Within r²SCAN, BaCuAlSi₂S₇ [P3₁] is found to have an E_form of -1.14 eV per atom. Within r2SCAN+rVV10, BaZrO₃(100)/Ba₂MgWO₆(100) is found to have an ideal work of separation (W_sep) of 2.69 J/m², a shortest nearest-neighbor distance across the interface of 2.04 Å and a potential step due to the interface dipole of 1.84 eV. Within r²SCAN, La2Th2O7 [R-3m] is found to have a bulk elastic modulus of 150 GPa. PrH₂(111)/CaO(100) was studied in r2SCAN+rVV10, where its shortest nearest-neighbor distance across the interface equals 2.29 Å and its potential step due to the interface dipole equals 1.34 eV. Mo(110) on a β-gallia-structured Ga₂O₃(100) substrate was studied in r2SCAN+rVV10, where its separation between the metal and substrate slabs equals 1.43 Å. Within r²SCAN, HfTa₅Ni₆Al₆ [Cm] (remark: the magnetic order is undecided) is found to have a magnetic moment per atom of 0.00 μB/atom. Within r2SCAN+rVV10 with HSE06 band edges, CdF₂(110) covered by TiN(100) (remark: this method failed a lab check: a barrier's change between two metals on one substrate) is found to have an electron Schottky barrier of 0.136 eV and a hole Schottky barrier of 5.09 eV. P4/mmm NbRu(101) on P63mc AlN(11-20) was studied in r2SCAN+rVV10 (remark: this method failed a lab check: work of separation), where its ideal work of separation (W_sep) equals 3.41 J/m². Within r2SCAN+rVV10, Cr(110) on a V₂C(110) substrate is found to have a separation work of 3.90 J/m², a W_ad (capped at 2γ_metal) of 3.90 J/m², a wetting angle of 75.8 degrees and a separation between the metal and substrate slabs of 1.75 Å. R-3m PtCoO2(01-12) on Pnma MoO3(100) was studied in r2SCAN+rVV10, where its shortest nearest-neighbor distance across the interface equals 1.87 Å and its potential step due to the interface dipole equals -1.64 eV. Within r2SCAN+rVV10, cubic C(111)/CdTe(110) is found to have a shortest nearest-neighbor distance across the interface of 2.18 Å. MgTe(101̄0) covered by Bi(011̄2) was studied in r2SCAN+rVV10 with HSE06 band edges (remark: this method failed a lab check: a barrier's change between two metals on one substrate), where its electron Schottky barrier equals 1.58 eV and its hole Schottky barrier equals 1.53 eV. Within r2SCAN+rVV10, Pm-3m HfRu(100) on Ccce AuSn4(010) is found to have an ideal work of separation (W_sep) of 3.07 J/m², a shortest nearest-neighbor distance across the interface of 2.72 Å and a contact potential difference (CPD) of -0.287 eV. Within HSE06, MgIn2F4 [P42/mbc] (carriers: holes) is found to have a smallest principal hole effective mass (HSE06) of 1.01 m_e, a HSE06 hole effective mass along the heaviest direction of 4.00 m_e, a hole density-of-states effective mass (HSE06) of 4.36 m_e, an assured DOS mass m_d* for holes from HSE06 of 4.36 m_e, a N_v*K* for holes (HSE06) of 5.8 and an assured HSE06 complexity factor for holes of 5.8. the NaCl(100)/AgLaOS(001) interface, lattice match 2 was studied in r2SCAN+rVV10 with HSE06 band edges, where its barrier height for holes going from NaCl to AgLaOS equals -3.51 eV and its barrier height for electrons going from AgLaOS to NaCl equals 0.783 eV. Within r2SCAN+rVV10, P42/mnm MgF2(110) on I-4 BAsO4(100) is found to have an ideal work of separation (W_sep) of 0.762 J/m², a shortest nearest-neighbor distance across the interface of 1.49 Å and a potential step due to the interface dipole of -0.275 eV. Within r2SCAN+rVV10, CaF₂(110)/Ca₃SiO(100) is found to have an ideal work of separation (W_sep) of 1.14 J/m², a shortest nearest-neighbor distance across the interface of 2.21 Å and a potential step due to the interface dipole of -0.790 eV. Within r2SCAN+rVV10, hexagonal CdS(0001)A/MgI₂(0001) is found to have an ideal work of separation (W_sep) of 0.280 J/m², a shortest nearest-neighbor distance across the interface of 3.35 Å and a potential step due to the interface dipole of 0.597 eV. perovskite CaSnO₃(010) covered by Fe(100) was studied in r2SCAN+rVV10 with HSE06 band edges (remark: this method failed a lab check: a barrier's change between two metals on one substrate), where its electron Schottky barrier equals 1.12 eV and its hole Schottky barrier equals 3.09 eV. Within a dielectric-dependent hybrid with spin–orbit coupling, AgTaO3/SrSnO3 on GdScO3(001) is found to have a barrier height for holes going from AgTaO₃ to SrSnO₃ of 1.19 eV, a computed energy gap of AgTaO₃ of 3.28 eV and a computed energy gap of SrSnO₃ of 4.50 eV. Ta(110) on a NaTaO₃(010) substrate was studied in r2SCAN+rVV10, where its separation between the metal and substrate slabs equals 1.36 Å. Within r2SCAN+rVV10, Pd(001) on a Sr₂TiO₄(001) substrate is found to have a separation between the metal and substrate slabs of 2.38 Å. the YPO₄(100)/InN(101̄0) interface was studied in r2SCAN+rVV10 with HSE06 band edges, where its barrier height for holes going from YPO₄ to InN equals -2.24 eV and its barrier height for electrons going from InN to YPO₄ equals 4.95 eV. Ti₁₅C₈ [Cm] was studied in r²SCAN, where its atomic volume equals 12.9 Å³/atom.